First-principles data

* zinc-blende GaSb [F-43m], Cr on Ga's site, net spin 3 μB at charge 0 and 4 μB at charge -1: HSE06 (remark: may be a broken-symmetry spin state; such barriers missed their lab check, and real ones can be far lower) Marcus capture barrier (electron capture at charge 0) 0.55 eV, Marcus capture barrier (hole capture at charge -1) 0.06 eV
* alpha-quartz SiO₂, complex formed by H at an interstitial site and a native O interstitial (Hᵢ–Oᵢ), net spin 1 μB at charge 0 and 0 μB at charge -1, in a metastable form at charge -1: HSE06 + one-dimensional multiphonon theory (remark: from an extrapolated curve; other routes probably dominate; depends on where the coupling is taken; such values missed their lab check badly, and real capture can be far faster) direct multiphonon capture cross-section at 300 K (hole capture at charge -1) 2.5e-15 cm², direct multiphonon capture cross-section at 150 K (hole capture at charge -1) 2.5e-15 cm², direct multiphonon capture coefficient at 300 K (hole capture at charge -1) 1.4e-08 cm³/s, activation energy of the capture cross-section near 300 K (hole capture at charge -1) 0.01 eV
* rutile TiO2 [P42/mnm], Ir on Ti's site, net spin 2 μB at charge +3 and 3 μB at charge +2: HSE06 (remark: the spin is unsure; depends on the cell's size; such values missed their lab check) relaxation energy (charge +3, from the geometry of charge +2) 0.61 eV, Huang Rhys factor (charge +3, from the geometry of charge +2) 11, effective phonon energy (charge +3, along the +3/+2 configuration coordinate) 43 meV, relaxation energy (charge +2, from the geometry of charge +3) 0.63 eV, Huang Rhys factor (charge +2, from the geometry of charge +3) 11, effective phonon energy (charge +2, along the +3/+2 configuration coordinate) 44 meV
* wurtzite GaN [P6₃mc], complex formed by a Li-for-Ga substitution and a Si-for-Ga substitution (Li_Ga–Si_Ga), charge 0, spin 1/2, about Cs symmetry, nucleus: N with 4 Ga at 1.95 to 1.96 Å, 2.99 Å from the atom with the most spin, mean of 2 alike: PBEsol on HSE06 geometries isotropic ¹⁴N hyperfine coupling a 2.96 MHz, axial ¹⁴N hyperfine coupling b (A∥ = a + 2b) 2.71 MHz, quadrupole coupling eQVzz/h of ¹⁴N 0.26 MHz, net spin on the atom (in its Voronoi cell) 0.051 electrons
* B–O bond cleavage in B(OH)₂-OSi(OH)₃ (a borosilicate glass cluster model) by HCl in aqueous solution, 3 further explicit waters, etchant at 1 mol/L, its parts already together, associative path: ωB97M-V/C-PCM//B3LYP-D4 (remark: this method missed its lab check) Gibbs energy of the product complex relative to the separated reactants (25 °C) 54.8 kJ/mol
* SiClF₂(ads) on Ti₅Si₃(0001) with Si/Ti termination: rev-vdW-DF2 (remark: this method missed its lab check; the program warned about an electronic state) formation energy (against HF(g), SiH4(g), HCl(g) and H2(g)) -5.32 eV
* α-Al₂O₃ [R-3c], complex formed by a Zn-for-Al substitution and a Zn-for-Al substitution (Zn_Al–Zn_Al), in its lowest form at each charge: r²SCAN (remark: not checked against measurements) relaxation volume (charge 0) 8.6 Å³
* •Si≡N3 defect near the Si₃N₄/GaN(1-100) interface, 5.0 Å into the amorphous Si3N4 from interface 2: HSE06 (remark: one site in one model; one charge is only metastable; this method missed its lab check; includes rebonding) mass-weighted displacement ΔQ between the charge states (+1/-1) 10.1 amu^½ Å
* subsurface interstitial P under the Al-terminated Al3Ti(110) surface, 1.4 P atoms/nm², most stable site up to 2.15 Å deep: rev-vdW-DF2 (remark: a host atom moved far off its site; metastable, as a structure with a displaced host atom lies over 1 eV lower) height of P above the clean surface's top atoms -1.31 Å, distance from P to the nearest Al 2.25 Å, distance from P to the nearest Ti 2.63 Å, Bader charge of P -2.53 e
* Al₃Ni₂ [P-3m1], Be-for-Al substitution (Be_Al), the lowest of the inequivalent sites, rich limits set by the pure elements or spontaneous vacancies, ignoring other compounds: RPBE on r2SCAN geometries (remark: not checked against measurements) solution energy (Ni-rich, Be from bulk Be) -0.10 eV, solution energy (Al-rich, Be from bulk Be) 0.89 eV
* HfC [Fm-3m], in tension along [100], other stresses relaxed: r²SCAN (remark: past the first instability in r2SCAN) stiffness of the softest long-wavelength acoustic wave (at 10% tensile strain) 95.9 GPa, stiffness of the softest long-wavelength acoustic wave (at 15% tensile strain) 44.2 GPa
* 4H-SiC [P6₃mc], Co-for-Si substitution (Co_Si), 4H polytype, charge +1, on the Si site with 4 C at 1.89 to 1.90 Å, atom: Si with 4 C at 1.87 to 1.91 Å, 3.1 Å from the defect: PBEsol ΔSCF on r2SCAN geometries (remark: such values missed their lab check; the frozen core may make Si's shifts 10 to 20% too large) core-level Si 2p binding-energy shift (relative to the same site in the perfect crystal) 0.35 eV, core-level Si 2p binding-energy shift (relative to the mean over Si's sites in the perfect crystal) 0.37 eV
* Ru(0001)-(2×2) with 0.25 ML of O in hcp sites, O atom (in C12H9Co2O6; bonded to C, and to Ru of the surface; O-C 1.24 Å, O-surface Ru 2.19 Å; one of 2 alike) of reacted dicobalt hexacarbonyl tert-butylacetylene (split into C12H9Co2O6 (on O and Ru) and H (on Ru)), coverage 0.57 per nm²: RPBE ΔSCF on r2SCAN+rVV10 geometries (remark: its lab check passed, but had no case like this; other products may be lower) core-level O 1s binding energy (from the Fermi level, calibrated to one measured line) 530.88 eV
* gas-phase ion-pair formation e⁻ + Ni(CO)2(NCMe) → Ni(CO)(NCMe)⁻ (rearranged) + CO⁺ + e⁻, NCMe: acetonitrile: PBE0-D3(BJ)//ωB97X-D3(BJ) (remark: not checked against measurements; the double hybrid and the other functionals disagree) thermochemical threshold energy at 0 K 14.74 eV
* bare β-Si₃N₄ (10-10) surface, surface Si atom (bonded to 3 N, and to Cl of the adsorbate; 0.2 Å above the adsorbate-free surface's top heavy atom) beside intact adsorbed SiCl4, coverage 0.76 per nm²: r2SCAN on r2SCAN+rVV10 geometries (remark: at best metastable, as a reacted form is lower) Bader charge of Si (ground state) 3.01 e, Bader charge of Si (with the core hole, counting its charge) 2.87 e
* S-on-C substitutional center near the interface of SiO₂ with the polar basal planes of 4H-SiC, 1.2 Å into the 4H-SiC from interface 1, the Si face, (0001), of 4H-SiC against SiO2, at a site bonded to 4 Si: r²SCAN (remark: one site in one model; shallow levels aren't counted) stable charge with the Fermi level at the VBM of 4H-SiC 2 e, stable charge with the Fermi level at the CBM of 4H-SiC 0.00 e
* amorphous 5:1:6 indium-gallium-zinc oxide, Zn atom (bonded to 4 O; 2.90 Å from the defect) (the higher in coupling of 2 such) at interstitial H (charge -1; as H on metal; nearest metals Zn at 1.7 Å, Zn at 1.8 Å, Zn at 2.9 Å, Zn at 2.9 Å and In at 3.1 Å): HSE06 on r2SCAN geometries (remark: such values missed their lab check; a learned potential made the glass; usually not the lowest form at this charge) quadrupole coupling C_Q of ⁶⁷Zn 21.3 MHz
* a bilayer of H-WSTe (S-W-Te from the bottom) with its upper layer shifted 5/6 of the cell's long diagonal from AbA AbA stacking, sites lettered from the bottom, anions in capitals, AbA BcB is at 1/3: r2SCAN+rVV10 (remark: not checked against measurements; rough, as the gap is nearly or fully closed) energy relative to AbA BcB stacking 52.53 meV per unit cell, interlayer spacing between the facing atomic planes 3.690 Å, electrostatic potential step (vacuum above minus below) 2733.5 mV
* clean Ir(111) surface, C atom (bonded to 3 H and Al) of intact adsorbed AlMe2(OiPr), coverage 0.98 per nm²: RPBE ΔSCF on r2SCAN+rVV10 geometries (remark: not checked against measurements; partly dissociated, with a bond stretched by over 18%) core-level C 1s binding-energy shift (relative to C bonded to 3 H and Al in gaseous AlMe2(OiPr), 1.95 Å from its heavy neighbour, after adding the adsorbate-free surface's work function) -1.06 eV
* rutile SnO2 [P42/mnm], interstitial Li, charge +1: PBEsol on-site force constant of Li (softest direction) 3.3 eV/Å², on-site force constant of Li (intermediate direction) 11.1 eV/Å², on-site force constant of Li (stiffest direction) 11.1 eV/Å²
* HI adsorbed on Si-terminated NbSi₂(10-12) precovered with 5.2 I per nm², 1.53 nm² cell: r2SCAN+rVV10//rev-vdW-DF2 (remark: the same calculation in rev-vdW-DF2 missed its lab check on clean surfaces) adsorption energy (negative if bound) -0.55 eV, change in adsorption energy from the clean surface (positive if weaker) -0.16 eV
* wurtzite GaN alloyed with Sr and Sn at 4.17% and 4.17% of the cation sites, respectively, stress-free, one quasi-random Ga44Sr2Sn2N48 cell, uniform polarization reversal through the layered hexagonal structure: r²SCAN (remark: the same calculation in r2SCAN+rVV10 missed its lab check; real films switch at far lower fields) intrinsic coercive field from the path's steepest slope (forward) 37.7 MV/cm, intrinsic coercive field from the path's steepest slope (backward) 37.2 MV/cm
* Mo [Im-3m], Al-B pair (Al on Mo's site and interstitial B), 108-site supercell: PBEsol on rescaled r2SCAN geometries (remark: not checked against measurements; too high if a lone guest has a lower form; the interaction reaches far, so further shells and periodic images may matter) binding energy (of the most stable configuration found, positive if they attract) 0.342 eV
* regular Hf atom (as a self-trapping site) near the interface of HfO2/SiO2 on Si(110), 1.8 Å into the amorphous HfO2 from interface 3, the second interface of SiO2 with HfO2, at a site bonded to 5 O: HSE06 (remark: one site in one model; shallow levels aren't counted) stable charge across the gap of Si 0.00 e